First-principles data

LC-ωPBE-D3(BJ)/SMD//B3LYP-D4 gives the aqueous cleavage of the Si-P bond of SiH2(OH)-PH2 (a cluster model of phosphorus-doped silicon) by HF with H3O⁺ (3 further explicit waters, etchant at 1 mol/L, its parts already together, an alternative to the lowest path found, direct path with no adduct) (remark: this method missed its lab check; rough, as a constrained structure stands in for a saddle) a Gibbs energy barrier at 25 °C (largest rise from the reactants or any minimum reached first) of 68.1 kJ/mol. r2SCAN on r2SCAN+rVV10 geometries predicts that a surface N atom (bonded to 3 Al, and to Ge of the adsorbate; level with the adsorbate-free surface's top heavy atom) beside reacted GeH4 (split into GeH3 (on N) and H (on Al)) on AlN(10-10) (clean surface) (coverage 1.08 per nm²) (remark: other products may be lower) has a Bader charge of N (ground state) of -2.11 e and a Bader charge of N (with the core hole, counting its charge) of -1.62 e. r2SCAN meta-GGA predicts that a pair made of interstitial carbon and substitutional tin in Si-I (charge -1, Cs symmetry, atom: the defect's C, with 3 Si as neighbours) (remark: the defect has a further local mode, which wasn't calculated) has a single-atom (Einstein) wavenumber (stiffest axis, with all other atoms held) of 945 cm-1, a single-atom (Einstein) wavenumber (middle axis, with all other atoms held) of 756 cm-1 and a single-atom (Einstein) wavenumber (softest axis, with all other atoms held) of 210 cm-1. DFT (PBEsol) gives Pbcn-phase Hf₀.₅Zr₀.₅O₂ with Mg and W substituting 6.25% and 6.25% of the cations, respectively (stress-free, one quasi-random Hf14Zr14Mg2W2O64 cell) (remark: not checked against measurements) an energy relative to the polar Pca21 phase of 54.2 meV per formula unit. r2SCAN meta-GGA gives a Ga atom (with a share of the trapped electrons; neighbours O at 1.85, 1.88 and 1.98 Å; nearest metal In at 2.88 Å; 1.82 Å from the defect) at an O vacancy (charge 0; the missing O was bonded to 1 In and 2 Ga; nearest metals In at 1.7 Å, Ga at 1.8 Å, Ga at 2.6 Å, Ga at 3.1 Å and In at 3.8 Å) in a-InGaZnO (In:Ga:Zn = 3:2:1) (remark: such values missed their lab check; a learned potential made the glass) a quadrupole coupling C_Q of ⁷¹Ga of 23.8 MHz and a field-gradient asymmetry η of 0.75. r2SCAN+rVV10 gives a hafnium adatom on palladium (111) (remark: this method missed its lab check on barriers; the slab's magnetism may be an artefact) a hopping diffusion barrier in the easiest direction of 0.104 eV. DFT (PBEsol) gives one adsorbed Mn atom on a (111)-oriented Al substrate compressed by 1.5% along both in-plane directions (remark: the same calculation in r2SCAN+rVV10 missed its lab check on metal adatoms) an adsorption energy from the free atom (negative if bound) of -2.511 eV. HSE06 hybrid DFT predicts that a niobium atom occupying a gallium lattice site in ordered Ga₀.₇₅Al₀.₂₅P (P-43m) (an ordered alloy) has a distance from the Nb atom to its nearest neighbour, P (charge +2) of 2.39 Å, a displacement of the Nb atom from the lattice site (charge +2) of 0.03 Å, a distance from the Nb atom to its nearest neighbour, P (charge +1) of 2.41 Å, a displacement of the Nb atom from the lattice site (charge +1) of 0.02 Å, a distance from the Nb atom to its nearest neighbour, P (charge 0) of 2.44 Å and a displacement of the Nb atom from the lattice site (charge 0) of 0.01 Å. r2SCAN with semicore states predicts that a Ga atom (bonded to 6 O at 1.90 to 2.18 Å) in amorphous form of Ga₂O₃ (defect-free, quenched sample 8) (remark: such values missed their lab check; a learned potential made the glass) has a quadrupole coupling C_Q of ⁷¹Ga of 18.8 MHz. r2SCAN on HSE06 geometries predicts that As on Ga's site next to a vacancy of Ga in zinc-blende GaAs (F-43m) (charge -2, spin 1/2, about Cs symmetry, nucleus: As with 3 Ga at 2.46 Å and 1 As at 2.58 Å, with the most spin) has a quadrupole coupling eQVzz/h of ⁷⁵As of 81.7 MHz and a net spin on the atom (in its Voronoi cell) of 0.182 electrons. HSE06 hybrid DFT predicts that a pair made of a molybdenum atom occupying an indium lattice site and a gallium atom occupying an indium lattice site in bixbyite In₂O₃ (Ia-3) (in its lowest form at each charge) (remark: its two charges lie on unlike sites or axes; not checked against measurements) has a transition level above valence band (+2/+1) of 2.45 eV, a pressure coefficient of the transition level's height above the valence band (+2/+1) of -11 meV/GPa and a pressure coefficient of the transition level's depth below the conduction band (+2/+1) of 48 meV/GPa. PBEsol on rescaled r2SCAN geometries predicts that a freestanding (101) thin film (t = 1.32 nm) of Pt₂Si (I4/mmm) (12 atomic layers, both faces Pt-terminated and cut 0.82 Å above the next Si layer, 300 K, current along [1-1-1]) (remark: not checked against measurements) has a ballistic conductance per width (Fermi level shifted by -0.2 eV) of 6.39 G₀/nm, a ballistic conductance per width (Fermi level shifted by -0.1 eV) of 6.27 G₀/nm, a ballistic conductance per width (Fermi level shifted by +0.1 eV) of 9.60 G₀/nm and a ballistic conductance per width (Fermi level shifted by +0.2 eV) of 9.86 G₀/nm.